First-principles data

Compound & Space group & System & Theory & Remark & ΔE_f [eV per atom] & measured \\
\hline
monoclinic S4TaW & Cm & two-dimensional (2D) nanosheet, 1L & PBE+D3(BJ) & - & -0.94 & - \\
rhombohedral Cl2CsO6Rb & R3m & - & LDA & doubtful: it includes the strain energy of another functional's geometry & -1.05 & - \\
rhombohedral CdCl2 & R-3m & two-dimensional (2D) nanosheet, 1L & PBEsol+D3(BJ) & doubtful: it includes the strain energy of another functional's geometry & -1.11 & - \\
cubic AlCsS2 & Fd-3m & - & MACE-MPA-0 (machine-learned potential) & - & -1.07 & - \\
orthorhombic O4SiSn & Pnc2 & - & PBE+D3 & doubtful: it includes the strain energy of another functional's geometry & -1.91 & - \\
tetragonal CaGe2Pd2 & I4/mmm & - & LDA & doubtful: it includes the strain energy of another functional's geometry & -0.73 & - \\
ZrN & P63/mmc & - & r²SCAN & doubtful: it includes the strain energy of another functional's geometry & -1.64 & ZrN (Fm-3m): formation enthalpy = -87 kcal/mol (298 K) \\
hexagonal AgCo & P-6m2 & - & PBE & - & 0.44 & - \\
rhombohedral Cd3Hg2S4Se & R3m & - & PBE & - & -0.45 & - \\
monoclinic HfS2Se2Zr & Cm & - & optB88-vdW & - & -1.61 & - \\
monoclinic Al3As3GaIn2P3 & Cm & - & PBEsol+D3(BJ) & doubtful: it includes the strain energy of another functional's geometry & -0.30 & - \\
orthorhombic MoSi6W2 & Fmmm & - & PET-OMAD-S (machine-learned potential) & - & -0.50 & - \\
YLuTa2O8 & P2 & - & r²SCAN & doubtful: it includes the strain energy of another functional's geometry & -3.55 & - \\
trigonal SSnTe & P3m1 & two-dimensional (2D) nanosheet, 1L & rev-vdW-DF2 & - & -0.13 & - \\
orthorhombic Hg2S2TeZn & Imm2 & - & r2SCAN+D3(BJ)-ATM & - & -0.42 & - \\
GaIn4Sb5 & Imm2 & - & r2SCAN+D3(BJ) & doubtful: it includes the strain energy of another functional's geometry & -0.21 & - \\
monoclinic AlGa2InSb4 & Cm & - & r²SCAN & doubtful: it includes the strain energy of another functional's geometry & -0.21 & - \\
orthorhombic Al2As3In & Cmc2_1 & - & LDA & doubtful: it includes the strain energy of another functional's geometry & -0.38 & - \\
Ir2Se3 & Pbcn & - & r²SCAN & - & -0.34 & - \\
LiP5 & Pna21 & - & PBE & - & -0.22 & - \\
trigonal Br6MnNb & P-31m & - & LDA & doubtful: it includes the strain energy of another functional's geometry & -1.07 & - \\
HfZrTa4Nb6N12 & Cm & - & r²SCAN & - & -1.37 & - \\
SnSi & Pmma & - & PW91 & doubtful: it includes the strain energy of another functional's geometry & 0.16 & - \\
2H-S2W & P6_3/mmc & - & r2SCAN+rVV10 & doubtful: it includes the strain energy of another functional's geometry & -0.98 & formation enthalpy = -259.4 kJ/mol (hexagonal, 298 K) \\
tetragonal Fe4Ni & I4/mmm & - & PBEsol & doubtful: it includes the strain energy of another functional's geometry & 0.05 & - \\
orthorhombic O8TaTi2V & Immm & - & r²SCAN & doubtful: it includes the strain energy of another functional's geometry & -3.14 & - \\
hexagonal CaO2Sr & P-6m2 & - & PBEsol & - & -2.82 & - \\
seifertite (O2Si) & - & - & rSCAN & doubtful: it includes the strain energy of another functional's geometry & -2.77 & O2Si (alpha quartz, P3121): formation enthalpy = -910.94 kJ/mol \\
trigonal K3NaO8STe & P3m1 & - & r²SCAN & doubtful: it includes the strain energy of another functional's geometry & -1.80 & - \\
InGaScAlO6 & Cm & - & MACE-MPA-0 (machine-learned potential) & - & -2.52 & - \\
Ge3CSi6 & Cm & - & SevenNet-0 (machine-learned potential) & - & 0.18 & - \\
Pt6NiPdSi8 & Cm & - & RPBE & doubtful: it includes the strain energy of another functional's geometry & -0.58 & - \\